Simulation summary

DFT (PBEsol) run on La₄C₂N₅ in C2/m finished: density ρ = 6.951 g cm⁻³, average nearest-neighbor distance ⟨d_NN⟩ = 1.903 angstrom, cell parameter a = 12.22 angstrom, length of lattice vector b = 3.721 angstrom, lattice constant c = 8.916 angstrom, angle β between the conventional lattice vectors a and c = 130.1 °
PBE+U run on V₂Co₂Mn₂O₉ in P3̄c1 finished: largest local magnetic moment (spin contribution) = 4.530 μB
r2SCAN meta-GGA run on SnRb₂Cl₆ in Fm3̄m, on the lattice of Rb2SnBr6 finished: calculated minimum direct band gap = 3.310 eV
DFT (PBEsol) run on Al₂LuScO₆ in P3̄m1 finished: reciprocal of the direction-averaged inverse hole effective mass = 1.122 mₑ
PET-OMat-S+D3(BJ) (machine-learned potential) run on TiHfS₄ in P3̄m1, +1% biaxial strain in the (0001) plane finished: lowest Γ-point phonon frequency excluding acoustic modes (imaginary reported as negative) = -41.37 1/cm
PET-OMat-S (machine-learned potential) run on SnAuInLi in F4̄3m finished: lowest Γ-point phonon frequency excluding acoustic modes (imaginary reported as negative) = 58.63 1/cm
DFT (PBEsol) run on CdTi₂P₂ in P4mm, at 10 GPa finished: average DOS within approximately ±0.2 eV of the Fermi level = 0.872 states/eV per atom
DFT (PBEsol) run on PdCo₃Si₄ in R3 finished: cell parameter a = 6.325 angstrom, lattice constant c = 7.875 angstrom, density ρ = 7.223 g cm⁻³, average nearest-neighbor distance ⟨d_NN⟩ = 2.331 angstrom